We ran WC on ScAlAs2S8 (No. 81) (remark: doubtful: it includes the strain energy of another functional's geometry) and found that its energy of mixing ΔE_mix (reference states: ScAsS4 and AlAsS4, both in space group I-4) is 9.539 meV atom⁻¹.

We ran PBEsol on Cd2ZnS2Te (No. 156) (remark: without LO-TO splitting) and found that its ω_max(Γ) is 295 cm^-1.